{"compound": "amorphous SiO₂ with 4.1 OH/nm²", "system": "reaction [CHO2]* + HfCl4 → Cl* + [CHO2]HfCl3 at a full inhibitor layer of HCOOH (bound by HCOOH + OH* → CHO2* + H2O; 4.1 per nm²), surface cell area 1.45 nm², p = 10 Pa", "method": "transition-state theory on optB88-vdW//r2SCAN+rVV10", "remark": "not checked against measurements; from a constrained structure, not a true saddle; one patch of a glass that a learned potential made; the slab has a lower form; with estimated vibrations", "log10 of the site-normalised net rate (s⁻¹) at 150 °C, parallel reactions not considered": -2.7, "log10 of the site-normalised net rate (s⁻¹) at 250 °C, parallel reactions not considered": -1.3, "log10 of the site-normalised net rate (s⁻¹) at 350 °C, parallel reactions not considered": -1.2}
{"compound": "a-Si₃N₄ with 4.3 NH₂/nm² and 4.3 NH/nm²", "system": "reaction N-H* + HfCl4 → N-HfCl3* + HCl at a full inhibitor layer of benzotriazole (bound by benzotriazole + NH2* → C6H4N3* + NH3; 3.4 per nm²), surface cell area 1.16 nm², p = 10 Pa", "method": "transition-state theory on r2SCAN+rVV10", "remark": "not checked against measurements; from a constrained structure, not a true saddle; its edge-sharing tetrahedra may be unusually reactive; one patch of a glass that a learned potential made; the slab has a lower form; with estimated vibrations", "log10 of the site-normalised net rate (s⁻¹) at 150 °C, parallel reactions not considered": -17.0, "log10 of the site-normalised net rate (s⁻¹) at 250 °C, parallel reactions not considered": -14.1, "log10 of the site-normalised net rate (s⁻¹) at 350 °C, parallel reactions not considered": -12.2}
{"compound": "bare tungsten(110)", "system": "reaction Mo(NtBu)2(NMe2)2 → Mo(NtBu)2(NMe2)* + NMe2* (Mo(NtBu)2(NMe2)2 = bis(tert-butylimido)bis(dimethylamido)molybdenum) at a full inhibitor layer of pyridine (bound by pyridine → C5H4N* + ½ H2; 4.7 per nm²), less one molecule per cell,, surface cell area 1.48 nm², p = 10 Pa", "method": "transition-state theory on r2SCAN+rVV10", "remark": "not checked against measurements; from a constrained structure, not a true saddle; the product can fall back, so it assumes a further step that takes 1 s; with estimated vibrations", "log10 of the site-normalised net rate (s⁻¹) at 150 °C, parallel reactions not considered": -27.9, "log10 of the site-normalised net rate (s⁻¹) at 250 °C, parallel reactions not considered": -24.9, "log10 of the site-normalised net rate (s⁻¹) at 350 °C, parallel reactions not considered": -24.0}
{"compound": "amorphous HfO₂ with 6.7 OH/nm²", "system": "reaction [C6H6N]* + HfCp2Cl2 → Cl* + [C6H6N]Hf(C5H5)2Cl (HfCp2Cl2 = dichlorobis(cyclopentadienyl)hafnium) at a full inhibitor layer of aniline (bound by aniline + OH* → C6H6N* + H2O; 4.2 per nm²), surface cell area 1.19 nm², p = 10 Pa", "method": "transition-state theory on optB88-vdW//r2SCAN+rVV10", "remark": "not checked against measurements; one patch of a glass that a learned potential made; with estimated vibrations", "log10 of the site-normalised net rate (s⁻¹) at 150 °C, parallel reactions not considered": -15.9, "log10 of the site-normalised net rate (s⁻¹) at 250 °C, parallel reactions not considered": -12.9, "log10 of the site-normalised net rate (s⁻¹) at 350 °C, parallel reactions not considered": -10.9}
{"compound": "bare Ru(0001)", "system": "reaction [C2H3O2]* + HfCp(NMe2)3 → NMe2* + [C2H3O2]Hf(C5H5)(NMe2)2* (HfCp(NMe2)3 = (cyclopentadienyl)tris(dimethylamido)hafnium) at a full inhibitor layer of acetic acid (bound by AcOH → C2H3O2* + ½ H2; 7.6 per nm²), less one molecule per cell,, 1.57 nm² cell, gas at 10 Pa", "method": "transition-state theory on rev-vdW-DF2//r2SCAN+rVV10", "remark": "not checked against measurements; from a constrained structure, not a true saddle; the final products' energy is unknown; with estimated vibrations", "log10 of the site-normalised net rate (s⁻¹) at 150 °C, parallel reactions not considered": -49.4, "log10 of the site-normalised net rate (s⁻¹) at 250 °C, parallel reactions not considered": -41.3, "log10 of the site-normalised net rate (s⁻¹) at 350 °C, parallel reactions not considered": -35.8}
{"compound": "clean TiN(100)", "system": "reaction [C5H7O2]* + Zr(NMe2)4 → NMe2* + [C5H7O2]Zr(NMe2)3* (Zr(NMe2)4 = tetrakis(dimethylamido)zirconium) at a full inhibitor layer of acetylacetone (enol) (bound by Hacac → C5H7O2* + ½ H2; 3.4 per nm²), surface cell area 1.78 nm², p = 10 Pa", "method": "transition-state theory on optB88-vdW//r2SCAN+rVV10", "remark": "not checked against measurements; from a constrained structure, not a true saddle; its electronic state is in doubt; the final products' energy is unknown; with estimated vibrations", "log10 of the site-normalised net rate (s⁻¹) at 150 °C, parallel reactions not considered": -46.1, "log10 of the site-normalised net rate (s⁻¹) at 250 °C, parallel reactions not considered": -38.8, "log10 of the site-normalised net rate (s⁻¹) at 350 °C, parallel reactions not considered": -33.7}
{"compound": "amorphous Al₂O₃ with 7.2 OH/nm²", "system": "reaction O-H* + MoCl5 → O-MoCl4* + HCl at a full inhibitor layer of pivalic acid (bound by tBuCOOH + OH* → C5H9O2* + H2O; 3.6 per nm²), surface cell area 1.11 nm², p = 10 Pa", "method": "transition-state theory on r2SCAN+rVV10", "remark": "not checked against measurements; from a constrained structure, not a true saddle; one patch of a glass that a learned potential made; the final products' energy is unknown; the slab has a lower form; with estimated vibrations", "log10 of the site-normalised net rate (s⁻¹) at 250 °C, parallel reactions not considered": -40.5, "log10 of the site-normalised net rate (s⁻¹) at 400 °C, parallel reactions not considered": -32.1, "log10 of the site-normalised net rate (s⁻¹) at 550 °C, parallel reactions not considered": -26.6}